Computed values

When the (11-20) surface of Al2CS in R-3m (8.0 Å film) is calculated with PBEsol, the work function φ is 4.84 eV. We ran PBE on Sc substituting for W in a sheet of Te2W (1-in-12 replacement) (remark: doubtful) and found that its energy of substitution is -1.26 eV. We ran PBEsol on a neutral Hg antisite on the Zn site (site 4 of 4) in monoclinic HgS3Se2Zn4 in Cm (30 atoms per supercell) and found that its mean outward NN displacement Δr around the defect is 0.174 Å and its max. displacement of host atoms is 0.175 Å. When monoclinic Al2B3GaP6 in Cm is calculated with LDA, the mh* (harmonic average over directions) is 0.316 m_0. We ran PBE0@PBE on the (11-20) trigonal AlBN2 surface in P3m1 (d_slab = 4.3 Å) and found that its calculated direct gap Eg,dir is 3.519 eV. We ran PBE on the (100) monoclinic C6NbTa2Ti3 surface in C2/m (d_slab = 9.3 Å) and found that its work function φ is 3.98 eV. We ran PBEsol on a neutral Si vacancy defect in orthorhombic CSiZr2 in Pmc2_1 (32 atoms per supercell) and found that its max. displacement of host atoms is 0.182 Å. When the (10-10) hcp Ir surface (d_slab = 14.1 Å) is calculated with rSCAN (remark: doubtful: it includes the strain energy of another functional's geometry), the E_surf is 2.46 J m⁻². When the (001) surface of B33 ZrNi in Cmcm (6.1 Å film) is calculated with SCAN, the work function φ is 3.92 eV. When the (100) tetragonal Pb2Se3Sn surface in I4/mmm (d_slab = 8.6 Å) is calculated with r²SCAN+rVV10 (remark: doubtful: it includes the strain energy of another functional's geometry), the E_surf is 0.37 J m⁻². We ran r2SCAN on Ir substituting for Pt in sperrylite (As2Pt) (1-in-8 replacement) and found that its calculated largest Eg near the Fermi energy is 0.395 eV and its calculated occupied-unoccupied gap is 0.000 eV. As measured, undoped As2Pt (Pa-3) has a band gap of 0.8 eV (polycrystal, thermal gap, approximate, sintered sample, from 700-1000 K data, resistivity vs temperature). We ran PBEsol on the (0001) corundum-type In2O3 surface in R-3c (d_slab = 14.5 Å) and found that its avg. NN distance rNN is 2.090 Å, its slab thickness d between the centres of the outermost atoms is 12.31 Å and its minimum interatomic distance is 1.984 Å. We ran HSE06+D3(BJ)-ATM on rhombohedral Al4Ga3P7 in R3m and found that its calculated largest Eg near the Fermi energy is 2.249 eV and its calculated occupied-unoccupied gap is 2.249 eV. When the (010) surface of In2GaP3 in Imm2 (6.1 Å film) is calculated with WC (remark: doubtful: it includes the strain energy of another functional's geometry), the E_surf is 0.82 J m⁻². When Lu substituting for Ca in rhombohedral CaF6Pd in R-3 (1-in-4 replacement) is calculated with PBEsol, the net spin magnetization integrated over the cell is 1 μB and the maximum spin magnetic moment on a single atom is 0.212 μB. When the (100) surface of FeB-type TiSi in Pnma (13.1 Å film) is calculated with r2SCAN (remark: doubtful: it includes the strain energy of another functional's geometry), the E_surf is 2.45 J m⁻².